According to DFT-LDA, AgGaS2 in Pmn21 (remark: doubtful: it includes the strain energy of another functional's geometry) has an energy relative to the I-42d order of 96.21 meV/atom.